When Lu substituting for Y (next to 1 C, 2 P and 3 S) in Y8CP3S4 (space group R-3m) (1 in 16) is calculated with DFT-r2SCAN, the a is 7.822 Å, the lattice constant c is 19.26 Å, the avg. dopant–NN distance (6 neighbors) is 2.743 Å and the volume change per atom is -0.498 %.
We ran DFT-HSE06 on an indium-for-silicon substitution (site 1 of 2) in δ′-strontium metasilicate (space group P21/c, no. 14) (1 out of 8) and found that its a is 7.545 Å, its cell length b is 6.093 Å, its lattice constant c is 13.70 Å, its avg. dopant–NN distance (4 neighbors) is 2.063 Å and its volume change per atom is 2.888 %.